Task: estimate the r2SCAN+rVV10 result for a free-standing (110) slab of nonpolar orthorhombic (Pbcn) Hf₀.₅Zr₀.₅O₂ with 6 cation layers (Miller indices referred to a 5.0 × 5.7 × 5.2 Å cell, alternating Hf and Zr planes, clean surface) (remark: not checked against measurements).
Answer: layer-resolved ECoN averaged over both slab faces, cation layer 1 from the surface 5.3, layer-resolved ECoN averaged over both slab faces, cation layer 2 from the surface 5.9 and layer-resolved ECoN averaged over both slab faces, cation layer 3 from the surface 5.8

Task: estimate the r2SCAN+rVV10 result for an isolated slab with 6 metal-atom layers built from bulk ferroelectric Pca21 HfO₂ in the (010) orientation (c as the polar axis, uptake of 2 NH₃ per surface in a 26 Å² cell) (remark: not checked against measurements).
Answer: layer-resolved ECoN averaged over both slab faces, cation layer 1 from the surface 6.8, layer-resolved ECoN averaged over both slab faces, cation layer 2 from the surface 6.8 and layer-resolved ECoN averaged over both slab faces, cation layer 3 from the surface 6.8

Q: What does r2SCAN+rVV10 give for an m-ZrO₂ (110) slab in vacuum (P21/c, 8 cation layers) (1 NH₃(ads) per side per cell, cell area 39 Å²) (remark: not checked against measurements)?
A: The layer-resolved ECoN averaged over both slab faces, cation layer 1 from the surface is 5.7, the layer-resolved ECoN averaged over both slab faces, cation layer 2 from the surface is 6.5, the layer-resolved ECoN averaged over both slab faces, cation layer 3 from the surface is 6.7 and the layer-resolved ECoN averaged over both slab faces, cation layer 4 from the surface is 6.7.